Simulation summary

With PET-OMat-S (machine-learned potential), we obtain for a neutral Sb vacancy (next to 3 Al and 1 Ga) in GaAl2Sb3 (space group P3m1) (24-atom cell, from the pure elements) a defect formation energy of 3.01 eV.
Calculations on NaAu3 (space group Fm-3m) with GGA-PBEsol (remark: doubtful) yield a density of states within about 0.4 eV of the Fermi level of 0.260 states/eV per atom.
With PBE+D3, we obtain for the (001) surface of Au6Ag (space group C2/m) (12.7 Å film) (remark: doubtful: the k-mesh, or the interpolation on it, may be too coarse) a density of states within about 0.2 eV of the Fermi level of 0.293 states/eV per atom.
Calculations on neutral Te on the Se site (site 2 of 2) in CsRbTeSe₄ (space group Cm) (28-site supercell, all Δμ = 0 relative to the elemental phases) with GGA-PBEsol yield a defect formation energy of 0.22 eV.
Calculations on an atomically thin sheet of WMoSe₂Te₂ (space group Pmn2₁) (1-layer slab) with r2SCAN+D3(BJ) yield an energy of formation of -0.28 eV/atom.
With GGA-PBEsol, we obtain for a (110)-oriented chalcopyrite MgSnP₂ surface (t_film = 6.3 Å) an electron affinity of 4.59 eV.
With r2SCAN meta-GGA, we obtain for N on the C site (site 2 of 3) in tin carbide (SnC) (space group P6₃mc) (1 of 24 replaced) a lattice constant a of 3.571 Å, a lattice constant c of 17.50 Å, a mean distance from the doped site to its 4 nearest neighbours of 2.207 Å and a change in volume per atom of 0.271 %.
With r2SCAN meta-GGA, we obtain for Th2Co3Au (space group P-6m2) a theoretical band gap of 0.00 eV.